## BaTc4Sb12 in Im-3
DFT-r2SCAN results
net magnetization: 0.3 Bohr magnetons per atom

## CdAg2Se2 in P21
r2SCAN+rVV10 results
net magnetization: 0.0 Bohr magnetons per atom

## spinel Fe2CoO4
DFT-r2SCAN results
net magnetization: 1.0 Bohr magnetons per atom
lab value: saturation moment per atom = 0.524 μB (spinel)

## InY2NaS4 in P2/m
r2SCAN+rVV10 results
net magnetization: 0.0 Bohr magnetons per atom